First-principles data

crystal; case; theory; remark; result
gaseous SiCl2(PH3)⁻; doublet, in loosely held pieces, anion of: dichloro(phosphine)silicon; ωB97X-D3(BJ); -; "Si partial atomic charge (Hirshfeld) -0.21 e; charge on each chlorine atom by Hirshfeld partitioning -0.33 e; Hirshfeld spin population ρ_spin(Si) 0.75; spin population (Hirshfeld) of each chlorine atom 0.08"
gaseous SiBr(NMe2)⁻; doublet, anion of: bromo(dimethylamido)silicon; ωB97X-D3(BJ); -; "Si partial atomic charge (Hirshfeld) -0.21 e; Br partial atomic charge (Hirshfeld) -0.43 e; q_Hirshfeld(NMe2) -0.36 e; Hirshfeld spin population ρ_spin(Si) 0.79; Hirshfeld spin population ρ_spin(Br) 0.07; Hirshfeld spin population of the NMe2 group 0.14"
gaseous Si(OtBu)2; name: bis(tert-butoxo)silicon; ωB97X-D3(BJ); -; "Si partial atomic charge (Hirshfeld) 0.25 e; least positive Hirshfeld charge on one tert-butoxo ligand -0.14 e; most positive Hirshfeld charge on one tert-butoxo ligand -0.11 e"
gaseous SiMe2(OMe)⁻; singlet, anion of: methoxodimethylsilicon; ωB97X-D3(BJ); -; "Si partial atomic charge (Hirshfeld) -0.11 e; lowest Hirshfeld charge on a single methyl ligand -0.27 e; maximum Hirshfeld charge on a single methyl ligand -0.26 e; net Hirshfeld charge on the methoxide ligand -0.35 e"
gaseous Si(NH2)(NMe2)⁺; doublet, cation of: amido(dimethylamido)silicon; ωB97X-D3(BJ); -; "Si partial atomic charge (Hirshfeld) 0.66 e; Hirshfeld charge of the amido ligand 0.10 e; q_Hirshfeld(NMe2) 0.24 e; Hirshfeld spin population ρ_spin(Si) 0.75; amido ligand spin population (Hirshfeld) 0.11; Hirshfeld spin population of the NMe2 group 0.14"
gaseous Si(nBu)F2⁺; singlet, cation of: butyldifluorosilicon; ωB97X-D3(BJ); -; "Si partial atomic charge (Hirshfeld) 0.74 e; Hirshfeld charge on the butyl ligand 0.50 e; charge on each fluorine atom by Hirshfeld partitioning -0.12 e"
gaseous Si(OMe)3(O2CH)⁻; doublet, anion of: (formato)trimethoxysilane; ωB97X-D3(BJ); the ion is at best metastable; "Si partial atomic charge (Hirshfeld) 0.50 e; algebraically smallest sum of Hirshfeld atomic charges over one CH₃O ligand -0.30 e; highest sum of Hirshfeld atomic charges within one methoxide ligand -0.27 e; Hirshfeld charge on the formato ligand -0.67 e; Hirshfeld spin population ρ_spin(Si) 0.03; min. Hirshfeld spin population of one OCH3 group 0.00"
gaseous Si(iBu)F3⁺; doublet, cation of: trifluoro(isobutyl)silane; ωB97X-D3(BJ); -; "Si partial atomic charge (Hirshfeld) 0.70 e; Hirshfeld charge on the isobutyl ligand 0.69 e; charge on each fluorine atom by Hirshfeld partitioning -0.13 e; Hirshfeld spin population ρ_spin(Si) 0.13; Hirshfeld spin population on the isobutyl ligand 0.80; spin population (Hirshfeld) of each fluorine atom 0.04"
gaseous SiHBr; name: bromosilylene; ωB97X-D3(BJ); -; "Si partial atomic charge (Hirshfeld) 0.23 e; H partial atomic charge (Hirshfeld) -0.10 e; Br partial atomic charge (Hirshfeld) -0.13 e"
gaseous SiOCl2; name: dichlorooxosilicon; ωB97X-D3(BJ); -; "Si partial atomic charge (Hirshfeld) 0.53 e; O partial atomic charge (Hirshfeld) -0.45 e; charge on each chlorine atom by Hirshfeld partitioning -0.04 e"
gaseous Si(NMe2)2(OH)⁻; singlet, anion of: bis(dimethylamido)(hydroxo)silicon; ωB97X-D3(BJ); -; "Si partial atomic charge (Hirshfeld) -0.01 e; min. Hirshfeld charge, single NMe2 ligand -0.37 e; maximum dimethylamido ligand charge (Hirshfeld) -0.36 e; Hirshfeld (stockholder) charge of coordinated OH -0.27 e"
gaseous SiCl3(StBu); name: (tert-butanethiolato)trichlorosilane; ωB97X-D3(BJ); -; "Si partial atomic charge (Hirshfeld) 0.31 e; charge on each chlorine atom by Hirshfeld partitioning -0.10 e; Hirshfeld charge on the tert-butanethiolato ligand 0.00 e"